DFT results

Sr2CoO2Cl2 (I4/mmm, No. 139), neutral H interstitial (H_i), 35-atom cell | HSE | D(E) averaged from about 0.4 eV below to about 0.4 eV above E_F 0.025 states/eV per atom | degree of spin polarisation around E_F -100 % | total magnetization of the cell 14 μB | maximum local spin moment 2.602 μB
RhZnSn (F-43m, No. 216) | r2SCAN+SOC | D(E) averaged from about 0.4 eV below to about 0.4 eV above E_F 0.442 states/eV per atom
W2GeSi3 (P21/m) | r²SCAN | D(E) averaged from about 0.4 eV below to about 0.4 eV above E_F 0.121 states/eV per atom
PdAg3 (P6_3/mmc, No. 194), neutral Pd vacancy (V_Pd), 24-atom cell | HISS | D(E) averaged from about 0.4 eV below to about 0.4 eV above E_F 0.206 states/eV per atom
TaPd (P4/nmm, No. 129) | r²SCAN | D(E) averaged from about 0.4 eV below to about 0.4 eV above E_F 0.564 states/eV per atom
pyrite-type iridium oxide, Cl substitutional on O (Cl_O), 1 in 16 | TM | D(E) averaged from about 0.4 eV below to about 0.4 eV above E_F 0.627 states/eV per atom
ScTi15In4C8P4 (P3m1, No. 156) | r2SCAN+SOC | D(E) averaged from about 0.4 eV below to about 0.4 eV above E_F 0.468 states/eV per atom
Ag5Cu (P-3m1, No. 164), Pt substitutional on Cu (Pt_Cu), 1 in 4 | r²SCAN | D(E) averaged from about 0.4 eV below to about 0.4 eV above E_F 0.257 states/eV per atom
Ca4MgAu (F-43m), Cu substituting for Mg, 1 in 4 | r2SCAN+D3(BJ)-ATM+SOC | D(E) averaged from about 0.4 eV below to about 0.4 eV above E_F 0.834 states/eV per atom
ScNi4Ga (F-43m, No. 216) | GGA-PBEsol | D(E) averaged from about 0.4 eV below to about 0.4 eV above E_F 0.764 states/eV per atom
NbSiSb (P4/nmm), Bi substituting for Sb, 1 in 8 | r²SCAN | D(E) averaged from about 0.4 eV below to about 0.4 eV above E_F 0.210 states/eV per atom
TiNi2Al (P6_3/mmc, No. 194), neutral Ti vacancy (V_Ti), 32-atom cell | GGA-PBEsol | D(E) averaged from about 0.4 eV below to about 0.4 eV above E_F 0.733 states/eV per atom
TiFe3C (Pm-3m), Hf substituting for Ti, 1 in 8 | HSE | D(E) averaged from about 0.4 eV below to about 0.4 eV above E_F 0.217 states/eV per atom
Co7Ni2 (P-31m, No. 162), neutral Co vacancy (V_Co) (next to 6 Co and 6 Ni), 27-atom cell | GGA-PBEsol | D(E) averaged from about 0.4 eV below to about 0.4 eV above E_F 1.148 states/eV per atom | degree of spin polarisation around E_F -61.96 % | total magnetization of the cell 36.91 μB | maximum local spin moment 1.737 μB
Ag9Cu3Sn4 (Pm, No. 6), Pb substitutional on Sn (Pb_Sn) (site 4 of 4), 1 in 8 | WC (remark: doubtful) | D(E) averaged from about 0.4 eV below to about 0.4 eV above E_F 0.289 states/eV per atom
La3Al2Tl2Sn2 (Cm, No. 8) | r²SCAN | D(E) averaged from about 0.4 eV below to about 0.4 eV above E_F 0.350 states/eV per atom | excess enthalpy over a mechanical mixture of C2/m La3Tl4Sn2 and C2/m La3Al4Sn2 41.11 meV per atom
CuInSn (F-43m), Ga substituting for In, 12.5% Ga | r²SCAN (remark: doubtful) | D(E) averaged from about 0.4 eV below to about 0.4 eV above E_F 0.285 states/eV per atom
BaCuBi (P-6m2), neutral Bi-on-Cu antisite, 24-atom cell | GGA-PBEsol | D(E) averaged from about 0.4 eV below to about 0.4 eV above E_F 0.337 states/eV per atom
Sr3Zn2Sn2 (Immm), neutral Sr vacancy (12-fold site), 35-atom cell | r²SCAN | D(E) averaged from about 0.4 eV below to about 0.4 eV above E_F 0.484 states/eV per atom
Nb5VMo6Si4 (C2, No. 5) | r2SCAN+D3(BJ) | D(E) averaged from about 0.4 eV below to about 0.4 eV above E_F 0.421 states/eV per atom | excess enthalpy over a mechanical mixture of R32 V3Mo3Si2 and R32 Nb3Mo3Si2 11.61 meV per atom
Pt3In2 (P6_3/mmc, No. 194), Fe substitutional on In (Fe_In) (site 3 of 3), 1 in 16 | HSE | D(E) averaged from about 0.4 eV below to about 0.4 eV above E_F 0.174 states/eV per atom | degree of spin polarisation around E_F -4.96 % | total magnetization of the cell 4.586 μB | maximum local spin moment 3.913 μB
Pt2SnSb3 (Pm), neutral Pt vacancy (next to 4 Sb and 2 Sn), 24-atom cell | r²SCAN | D(E) averaged from about 0.4 eV below to about 0.4 eV above E_F 0.336 states/eV per atom
CrCoB (Fmmm, No. 69) | HSE12s | D(E) averaged from about 0.4 eV below to about 0.4 eV above E_F 0.229 states/eV per atom | degree of spin polarisation around E_F 3.22 % | maximum local spin moment 2.837 μB
WP2 (Cmc21), Ag substituting for W, 8.33% Ag | OFR2 (remark: doubtful: the average over energy may be far from the value at the Fermi level itself, and can even change the other way) | D(E) averaged from about 0.4 eV below to about 0.4 eV above E_F 0.235 states/eV per atom